First-principles data

| Compound | Case | Theory | Remark | Result |
|---|---|---|---|---|
| transition state of the gas-phase reaction Hf(CH3)2Cp2 + Si(OH)3(Si(OH)3) → Hf(Si(OH)3)(CH3)Cp2 + Si(OH)3(CH3) | singlet path, step 1 of 2; second reactant: a molecular model of an oxygen vacancy, which is an Si-Si bond; surface modeled: silica | ωB97X-D3(BJ) | another of the model's groups binds in the highest saddle, which may lie too low | imaginary-mode wavenumber (magnitude) 134 cm⁻¹; Hf–O bond length (additional bond between the reactants) 2.20 Å; Mayer bond order (MBO) of the additional Hf–O bond linking the reactants 0.41; C–Si bond length (additional bond between the reactants) 2.35 Å; Mayer bond order (MBO) of the additional C–Si bond linking the reactants 0.45; Hirshfeld charge of the first reactant fragment 0.06 e |
| splitting of CH3OH* into CH3* and OH* on the (111) face of iridium with preadsorbed chlorine at 7.8 × 10¹⁴ cm⁻² | simulation cell of 1.03 nm² in the surface plane | harmonic transition-state theory on optB88-vdW//rev-vdW-DF2 | the same calculation in rev-vdW-DF2 missed its lab check on clean surfaces' barriers; the layer rearranges into a higher form than its reference, and a lower one may exist; the search may have missed a lower arrangement of the layer; a lower path, on which other bonds change too, may exist | log10(kf/s⁻¹) at 200 °C -14.3; log10(kf/s⁻¹) at 300 °C -9.5; log10(kf/s⁻¹) at 400 °C -6.1; lg(k_rev/s⁻¹) at 300 °C, site-normalised, unit coverages -4.8 |
| initially bare Si(100), with buckled dimers (p(2×2)), then modified (added HCl: 6.8 per nm²) | recoil ejection of H from the surface, kick along the outward normal to the H atom, which has 1 H-Si bond to the surface and lies 1.87 Å below the highest atom, 1.18 nm² cell at 0 K, one trajectory after a recoil of 3.861 eV | r2SCAN molecular dynamics | - | outward normal displacement of H at t = 2.1 fs 0.53 Å; outward normal displacement of H at t = 4.93 fs 1.05 Å; outward normal displacement of H at t = 9.61 fs 1.54 Å; outward normal displacement of H at t = 18.1 fs 2.03 Å; outward normal displacement of H at t = 29.1 fs 2.52 Å; outward normal displacement of H at t = 40.05 fs 3.02 Å |
| the gas-phase abstraction Pt(CH3)2(cod) + F → Pt(cyclo[CH2CH2CHCHCH2CHCHCH])(CH3)2 + HF | cod: 1,5-cyclooctadiene | ωB97M-V//ωB97X-D3(BJ) | this method missed its lab check on transition metals' reaction enthalpies | enthalpy of reaction at 298 K -186.8 kJ mol⁻¹; free enthalpy of reaction ΔrG at 100 °C and 1 bar -198.4 kJ mol⁻¹; free enthalpy of reaction ΔrG at 200 °C and 1 bar -201.6 kJ mol⁻¹; free enthalpy of reaction ΔrG at 300 °C and 1 bar -204.9 kJ mol⁻¹; free enthalpy of reaction ΔrG at 400 °C and 1 bar -208.2 kJ mol⁻¹ |